compound  space group  system  theory  remark  ΔE_f [eV/atom]  measured
NaBiO3  R3c, rhombohedral  starting from the R3c structure  LAK  doubtful: it includes the strain energy of another functional's geometry  -1.3  -
FeB4  Pnnm  -  revTPSS  -  -0.2  -
HfVNb2N4  Pmm2  -  MACE-MPA-0 (machine-learned potential)  -  -1.2  -
FeNiP  Pm  -  DFT (PBE)  -  -0.5  -
ordered Sc0.25In0.5Al0.25N  P-42m, tetragonal  -  DFT (PBEsol)  doubtful: it includes the strain energy of another functional's geometry  -0.8  -
KScZr2O6  Pmm2, orthorhombic  -  revPBE  doubtful: it includes the strain energy of another functional's geometry  -2.9  -
AgAuS  Pnma  -  DFT (PBEsol)  -  0.1  -
NbWS4  P-6m2  -  DFT-LDA  -  -1.1  -
HfMoSe4  P-3m1, trigonal  -  PET-MAD-S 1.6 (machine-learned potential)  doubtful: it includes the strain energy of another functional's geometry  -1.0  -
IrPd7Ge2Si6  Pm, monoclinic  -  PET-OMat-S (machine-learned potential)  -  -0.5  -
TaSi3C3Sn  R3m, rhombohedral  -  vdW-DF-cx  -  0.1  -
ordered Mo0.5W0.5S1.5Se0.5  Pm, monoclinic  -  r2SCAN+D3(BJ)  -  -0.9  -
Ba2LaNbO6  C2/m, monoclinic  -  MACE-MPA-0 (machine-learned potential)  -  -3.1  -
SrSc2NbO6  R32  -  DFT (PBE)  -  -2.9  -
Eu3Ni7B2  P-6m2, hexagonal  -  PBE+U  -  -0.2  -
Ga3Al3NSb5  Pmm2, orthorhombic  -  PET-OMAD-S (machine-learned potential)  -  0.0  -
Ba2TiTaO6  P4/mmm, tetragonal  -  r2SCAN meta-GGA  doubtful: it includes the strain energy of another functional's geometry  -3.4  -
CdP4  P2_1/c, monoclinic  -  SevenNet-l3i5 (machine-learned potential)  -  -0.1  -
ordered Hf0.75Zr0.25O2  P-4m2, tetragonal  -  WC  doubtful: it includes the strain energy of another functional's geometry  -3.6  -
BaGeO3  R32, rhombohedral  -  MACE-MPA-0+D3(BJ) (machine-learned potential)  -  -2.1  -
ordered ZrRuAs0.5P0.5  P-6, hexagonal  -  DFT (PBE)  doubtful: it includes the strain energy of another functional's geometry  -0.9  -
BiSb3S6  R3m, rhombohedral  -  DFT-LDA  -  -0.3  -
NbRhCo2  P4/mmm, tetragonal  -  PET-OMat-S (machine-learned potential)  -  -0.3  -
TaC  P63/mmc  -  DFT-LDA  -  -0.4  TaC (Fm-3m): formation enthalpy -143.6 kJ/mol (298 K)